HSE06 ΔSCF on r2SCAN geometries run on rhombohedral lanthanum aluminium oxide in #167, Zn on the Al site (ZnAl), charge -1, atom: Al with 6 O at 1.83 to 1.92 Å, 3.8 Å from the defect (remark: such values missed their lab check, which had only other elements) finished: ΔBE(Al 2p) vs. defect-free bulk = -0.28 eV